Computed values

Calculations on alpha-CF4 [C2/c] with DD-RSH-CAM yield a theoretical band gap of 17.8 eV.
Calculations on MnBe2Sb [P4/nmm] with r²SCAN+rVV10 yield an E_f of 0.0 eV per atom.
Calculations on AlV2O4 [Imma] with r²SCAN+U yield a bulk elastic modulus of 199 GPa.
With r²SCAN, we obtain for NbGe6 [I4/mmm] an E_f of 0.2 eV per atom.
Calculations on NaCaGd2Y3O5Br2Cl4 [Cm] with HSE yield a theoretical band gap of 0.9 eV.
With r²SCAN+U, we obtain for Y4Co3IO14 [R-3m] an E_f of -2.3 eV per atom.
Calculations on CaHf5Pd [P21/m] with r²SCAN (remark: the magnetic order is undecided) yield a largest local moment of 0.14 μ_B, a spontaneous magnetization of 0.02 T, an absolute DOS spin polarization at EF of 6 % and an energy gain of the FM state over the most stable alternative spin configuration of 2 meV per magnetic atom.
Calculations on Fe2GeAs3 [P21] with r²SCAN (remark: not an altermagnet, but too close in energy to one to be ranked) yield a current spin polarization P (maximized over direction) of 0.00 %, a maximal altermagnetic spin-splitting energy of 0.00 eV and a mean altermagnetic band splitting of 0.000 eV.
With r²SCAN+U, we obtain for Mg4Ni2GeO8 [I4/mmm] a largest local moment of 1.66 μ_B, a spontaneous magnetization of 0.00 T and an energy gain of the FM state over the most stable alternative spin configuration of -117 meV per magnetic atom.
With r²SCAN, we obtain for TiIr3 [R-3m] a ρ of 17.87 g/cc, an atomization energy per atom of 6.78 eV per atom and an electronic DOS g(EF) of 1.105 per eV per atom.
With r²SCAN+U, we obtain for Mo5O14 [P2/m] an atomic volume of 15 Å³ per atom.
With G0W0 from r²SCAN (with r²SCAN's spin-orbit coupling added), we obtain for AlGeSiTe [P-3m1] a theoretical G0W0+SOC direct band gap of 1.70 eV and a smallest vertical gap minus band gap by single-shot GW including spin-orbit effects of 0.26 eV.